Simulation summary

crystal, symmetry, system, functional, remark, result, experiment
monoclinic Cd8S4SeTe3, "Cm, monoclinic", -, PET-MAD-S 1.6 (machine-learned potential), -, enthalpy of formation -0.69 eV per atom, -
(110) orthorhombic La3IrAu surface, "Cmcm, orthorhombic", t_film = 11.9 Å, HSEsol, -, vacuum work function 2.84 eV, -
rhombohedral BaSnO3 (barium stannate), "R-3, rhombohedral", "(11-20) surface plane, t_film = 8.5 Å", HSE06, -, calculated band-gap energy 3.92 eV, "bulk BaSnO3 (perovskite, Pm-3m): band gap = 3.2 eV"
Sc4CuTe, P21/m, "S substituting for Te, 1 in 4", PBEsol, -, substitution energy E_sub -0.74 eV, -
tetragonal Sc5As4Se, "I4/m, tetragonal", -, HISS, -, average DOS within approximately ±0.4 eV of the Fermi level 0.172 states/eV per atom, -
orthorhombic SrPbHf2O6, "Amm2, orthorhombic", "Pb-site In (In_{Pb}), sublattice concentration 1/4", r²SCAN, -, total magnetic moment per cell 1 Bohr magnetons; highest spin magnetic moment among all atomic sites 0.214 Bohr magnetons, -
(110) orthorhombic V2Ru2Ga surface, "Cmcm, orthorhombic", t_film = 8.9 Å, MACE-MPA-0 (machine-learned potential), -, surface energy per unit area 2.45 J m-2, -
(110) tetragonal Ti4MnCo5 surface, "P4/mmm, tetragonal", t_film = 8.3 Å, PBEsol, -, surface energy per unit area 2.13 J m-2, -
rhombohedral Pt6TeSe5, "R32, rhombohedral", -, mBEEF, -, enthalpy of formation -0.03 eV per atom, -
MgRuO4, -, "slab model of the (001) surface, thickness: approx. 10 Å, indexing: ordered cell, substitution: Se for outermost O", PBEsol, "doubtful: the cells may be in different spin or electronic states, so their differences needn't come from the stated change", average DOS within approximately ±0.2 eV of the Fermi level 0.495 states/eV per atom, -
AgHg2InS4, Cm, "(010) surface, 4.1 Å film", LDA, doubtful: it includes the strain energy of another functional's geometry, surface energy per unit area 0.39 J m-2, -
TiAl2, P63/mmc, -, BEEF-vdW, -, average DOS within approximately ±0.4 eV of the Fermi level 0.510 states/eV per atom, -
monoclinic Zn4SbP3I4, "Cm, monoclinic", -, rev-vdW-DF2, -, density 4.712 g cm⁻³; ⟨dNN⟩ 2.460 Å; lattice parameter along the a axis 8.484 Å; b-axis lattice constant 7.817 Å; c 10.67 Å; conventional unit cell angle β 101.5 degrees, -
Ba2Sr2SiGe, P-4m2, -, TPSSh, doubtful: it includes the strain energy of another functional's geometry, excess enthalpy over a mechanical mixture of F-43m BaSrSi and F-43m BaSrGe -0.076 meV/atom, -
TaPt2, Cmcm, "(001) surface, 11.8 Å film", r2SCAN+rVV10, -, surface energy per unit area 2.32 J m-2, -
monoclinic Hf3TaS2Te3Se3, "Pm, monoclinic", -, rVV10, -, compression modulus 33 GPa, -